DFT results

Formula; System; Method; Remark; Result
H₂O on unpassivated InP(110); adsorbed as the whole molecule, 0.68 per square nanometre; RPA+rSE@PBEsol//r2SCAN+rVV10; this method missed its lab check; adsorption energy (negative if bound) -0.90 eV
HNMe2 adsorbed on Si(111), with one Cl on each top Si atom; coverage 0.87 per nm², intact; RPBE-D3//r2SCAN+rVV10; not checked against measurements; adsorption energy (negative if bound) -0.25 eV
SiH2(NMe2)2 adsorbed on bare α-Al2O3(0001); adsorbed as the whole molecule, 0.73 per square nanometre; HSE06-D3//r2SCAN+rVV10; "not checked against measurements; partly dissociated, with a bond stretched by over 18%; a bond of the surface opens"; adsorption energy (negative if bound) -3.40 eV
AlH₂(acac) on Al/Co-terminated CoAl(110); acac: acetylacetonate; RPBE//rev-vdW-DF2; "the same calculation in rev-vdW-DF2 missed its lab check; some starts fell apart, so it may be short-lived"; "adsorption energy (negative if bound) -2.52 eV; formation energy (against Al(s), CH4(g), H2O(g) and H2(g)) 2.67 eV"
BCl₃/Ge(100)-(2×1)-Cl (one Cl bonded to each dimer atom); adsorbed as the whole molecule, 0.78 per square nanometre; RPBE-D3//r2SCAN+rVV10; not checked against measurements; adsorption energy (negative if bound) -0.21 eV
Al(CH3)BrCl adsorbed on Al-terminated Al3Ti(110); -; optB88-vdW//rev-vdW-DF2; the same calculation in rev-vdW-DF2 missed its lab check; "adsorption energy (negative if bound) -1.80 eV; formation energy (against Al(s), HBr(g), CH4(g), HCl(g) and H2(g)) -3.57 eV"
benzaldehyde adsorbed on β-Si3N4(0001) with 6.0 NH2 and 6.0 NH per nm²; coverage 0.67 per nm², intact; r2SCAN+rVV10; not checked against measurements; adsorption energy (negative if bound) -0.56 eV
Ni(iPr-dad)2 adsorbed on Al/Ni-terminated NiAl(110); iPr-dad: 1,4-diisopropyl-1,4-diazabutadiene; rev-vdW-DF2; this method missed its lab check; "adsorption energy (negative if bound) -1.17 eV; formation energy (against Ni(s), CH4(g), NH3(g) and H2(g)) 14.58 eV"
atomic Cl adsorbed on amorphous HfO2 with 6.7 F per nm²; coverage 0.84 per nm²; RPBE-D3//r2SCAN+rVV10; "not checked against measurements; one small patch, and a learned potential made the glass; the surface is metastable, as it has a lower form"; "adsorption energy (negative if bound) -1.12 eV; adsorption energy (against half a free Cl2 molecule) 0.18 eV"
ZnMe2 adsorbed on α-quartz SiO2(0001) with 9.7 geminal silanols per nm²; adsorbed as the whole molecule, 0.70 per square nanometre; rev-vdW-DF2//r2SCAN+rVV10; the same calculation in r2SCAN+rVV10 missed its lab check; adsorption energy (negative if bound) -0.30 eV
HfCl₄ adsorbed on the clean Ir(111) surface; adsorbed as the whole molecule, 0.98 per square nanometre; vdW-DF2; the same calculation in r2SCAN+rVV10 missed its lab check; adsorption energy (negative if bound) -0.85 eV
Ni(tmeda)Cl2 adsorbed on Si-terminated NiSi2(111); tmeda: tetramethylethylenediamine; rev-vdW-DF2; "this method missed its lab check; some starts fell apart, so it may be short-lived"; "adsorption energy (negative if bound) -1.59 eV; formation energy (against Ni(s), CH4(g), NH3(g), HCl(g) and H2(g)) 3.51 eV"